Calculated properties

formula & case & method & remark & result & lab value \\
\hline
hexagonal ZrB2(0001)/6H SiC(0001)B stack & - & r²SCAN+rVV10 & this method failed a lab check: work of separation & work of separation 6.15 J/m² & - \\
Zn/HfSiO4 interface & - & r2SCAN & a learned potential made the glass; this method failed a lab check: effective work function on HfO₂ & effective work function 4.067 eV & - \\
tetragonal ZnGeAs2(110)/tetragonal AlInP2(112) [zincblende (110)] heterointerface, fit 2 & - & r²SCAN+rVV10 with HSE06 band edges & not checked against measurements & valence offset (film less substrate) 0.82 eV; conduction offset (film less substrate) -0.35 eV & - \\
substitutional Bi impurity (Ge or Si site) at the Si0.75Ge0.25-on-Si(001) interface & 1.69×10¹⁴ per cm² & r2SCAN & the alloy is an ordered stand-in & energy relative to the main interface site (in place of Ge, in the second atomic layer of Si0.75Ge0.25) 0.00 eV; energy relative to the main interface site (in place of Si, in the interior of Si0.75Ge0.25) 0.03 eV; energy relative to the main interface site (in place of Ge, in the interior of Si0.75Ge0.25) 0.00 eV & - \\
SiGe(100)/TaB interface & - & r²SCAN with HSE06 band edges & this method failed its lab check & electron barrier 0.57 eV; hole barrier 0.46 eV & - \\
PbPt/SiO2 interface & - & r²SCAN with HSE06 band edges & a learned potential made the glass; doubtful & hole barrier 5.397 eV & - \\
In occupying the Si site at the junction of C49 TiSi2(010) with Si(001) & 1.69×10¹⁴ per cm² & r2SCAN & a nearly equal site gives another shift; an idealized interface; this method failed its lab check & electron barrier 0.56 eV; hole barrier 0.22 eV & - \\
A15 W(100)/monoclinic Ta2Te3(20-1) stack & - & r²SCAN+rVV10 & - & work of separation 1.66 J/m²; shortest distance across 2.63 Å; contact potential 0.09 eV & - \\
crystalline Mo3TaN4/HfO2 interface, interfacial oxygen 2 nm⁻² & - & r²SCAN with HSE06 band edges & a learned potential made the glass; doubtful & hole barrier 3.907 eV & - \\
4H-SiC(0001)/NbB2 interface & - & r2SCAN & - & interface energy 1.37 J/m² & - \\
SiGe(100)/AgZn interface & - & r²SCAN with HSE06 band edges & this method failed its lab check & electron barrier 0.76 eV; hole barrier 0.27 eV & - \\
Si(110)/NiSi interface, with interfacial Ti & - & r2SCAN & - & interface energy 0.93 J/m² & - \\
CdTe(001)/ScNi2 interface & - & r2SCAN & - & interface energy 0.34 J/m² & - \\
SrSi on N-terminated diamond(001) & - & r2SCAN & - & interface energy 2.21 J/m² & - \\
B3 AlSb(110)/orthorhombic ScAlN2(110) [wurtzite (10-10)] stack & - & r²SCAN+rVV10 & - & work of separation 1.36 J/m²; shortest distance across 1.86 Å; interface dipole 2.18 eV & - \\
LaInO3/LaScO3 heterostructure, (001) orientation, at the in-plane lattice constant of LaScO3 & - & a dielectric-dependent hybrid with spin–orbit coupling & this method failed a lab check: barrier for electrons & electron barrier from the first layer into the second 1.093 eV & - \\
In0.1875Al0.6875Ga0.125N/In0.0625Al0.1875Ga0.75N heterostructure, (10−10) orientation, at the in-plane lattice constant of GaN & - & HSE06 with spin–orbit coupling & this method failed a lab check: barrier for holes & hole barrier from the first layer into the second -0.267 eV & - \\
diamond(100)/ScRh3 interface & - & r2SCAN & - & interface energy 3.75 J/m² & - \\
Sn(100) on Al-ended Nb2AlC(0001) (211 MAX structure) & - & r²SCAN+rVV10 & - & work of separation 1.79 J/m²; spacing 2.51 Å & - \\
Si(111)/NiSi interface & - & r2SCAN & - & interface energy 1.21 J/m² & - \\
hexagonal ZrNi3(10-10)/rhombohedral B(10-11) stack & - & r²SCAN+rVV10 & this method failed a lab check: work of separation & work of separation 4.81 J/m² & - \\
Fd-3m Ge(110) on P-4m2 AlGaAs2(100) [zincblende (110)] & - & r²SCAN+rVV10 & - & work of separation 2.14 J/m²; shortest distance across 2.47 Å; interface dipole 0.28 eV & - \\
BP(001)/TiN interface & - & r2SCAN & - & interface energy 2.19 J/m² & - \\
Cmcm NaAlF4(010) on Fm-3m K2S(110) & - & r²SCAN+rVV10 with HSE06 band edges & - & valence offset (film less substrate) -5.50 eV; conduction offset (film less substrate) 0.43 eV & - \\
cubic Ir(100)/monoclinic Ga2O3(100) interface & - & r²SCAN+rVV10 with HSE06 band edges & this method failed a lab check: a barrier's change between two metals on one substrate & electron barrier 0.78 eV; hole barrier 3.39 eV & Ir on Ga2O3 (β): Schottky barrier for electrons = 1.29 eV (n-type, e-beam evaporated contact, ideality factor 1.45, I-V) \\
cubic ScAs(100)/hexagonal K3P(10-11) stack & - & r²SCAN+rVV10 & this method failed a lab check: work of separation & work of separation 0.46 J/m² & - \\
Pm-3m LaZn(110) on P4mm PbTiO3(100) & - & r²SCAN+rVV10 & - & shortest distance across 2.42 Å; interface dipole -0.39 eV & - \\
Pnma Co2Si(001) on Pmc21 ScAlN2(100) [wurtzite (11-20)] & - & r²SCAN+rVV10 & this method failed a lab check: work of separation & work of separation 2.04 J/m² & - \\
ML MoSe2 contacted by TiN(100) & - & r²SCAN+rVV10 & - & unrelaxed work of separation 0.874 J/m²; spacing 2.887 Å; work function of the contact 2.809 eV; change of vacuum level on adding the sheet 1.227 eV & - \\
Si(111)/NiSi2 interface, with interfacial Pt & - & r2SCAN & - & interface energy -0.23 J/m² & - \\
WSi2N4/Mo0.25W0.75Se2 heterobilayer & - & r²SCAN+rVV10 with HSE06 band edges & - & electron barrier from the lower sheet into the upper 0.614 eV & - \\
GdFeO3-type SrRuO3(100)/SiC(110) [F-43m] stack & - & r²SCAN+rVV10 & - & shortest distance across 1.63 Å; interface dipole -0.67 eV & - \\